When the reaction CHC* → CH* + C* on Al/Sc-terminated Al3Sc(111) precovered with 13.8 Al per nm² (1.16 nm² cell) is calculated with optB88-vdW//rev-vdW-DF2 (remark: not checked against measurements), the reaction energy for separately adsorbed reactants and products is -1.03 eV. When the elementary step SiCl(ads) + H(ads) → HCl(ads) + Si(ads) on Cu(111) is calculated with harmonic transition-state theory on rev-vdW-DF2 (remark: this method missed its lab check on barriers; only an estimate, as no saddle converged), the 200 °C forward rate constant per site at unit coverages, log10(k/s⁻¹) is -2.2, the 300 °C forward rate constant per site at unit coverages, log10(k/s⁻¹) is 0.5, the 400 °C forward rate constant per site at unit coverages, log10(k/s⁻¹) is 2.4 and the log10 of the reverse rate constant in s⁻¹ at 300 °C, per site at unit coverages is 10.8. When gaseous PH2Br⁺ (doublet, cation of: bromophosphine) is calculated with ωB97X-D3(BJ), the charge on the P atom from Hirshfeld population analysis (HPA) is 0.49 e, the Hirshfeld charge q(H) per atom is 0.11 e, the charge on the Br atom from Hirshfeld population analysis (HPA) is 0.30 e, the unpaired spin population on phosphorus from Hirshfeld analysis is 0.66, the spin population (Hirshfeld) of each hydrogen atom is 0.04 and the unpaired spin population on bromine from Hirshfeld analysis is 0.25. When the surface step with line direction [0001] on the (101̄0) plane of Ru (space group P6₃/mmc, No. 194) (monolayer-high step on the unreconstructed (61̄5̄0) vicinal surface, 14.8 Å wide terraces with closely spaced top two planes, PBEsol minimum-energy edge termination with 7-fold coordinated Ru as its least coordinated atom) is calculated with LDA on rescaled PBEsol geometries (remark: such dipoles came out smaller than the few measured ones), the step dipole moment per repeat unit (positive when it reduces the work function) is 0.225 D.